Compound	System	Functional	Remark	Segregation energy relative to a substitutional site in bulk NiAl (negative = favorable segregation) [eV]
NiAl (CsCl prototype), Σ3 (111)[1-10] symmetric tilt grain boundary, S on Ni site	X_Ni substitutional at the GB, distance to GB plane 1.2 Å, one X atom per 0.57 nm²	r2SCAN	not checked against measurements	-1.56